Simulation summary

AgAu2In6Ni3Pd3 in R3; LDA (remark: doubtful: it includes the strain energy of another functional's geometry); energy of mixing from PdNiAuIn2 and PdNiAgIn2 in the P3m1 structure: 0.390 meV/atom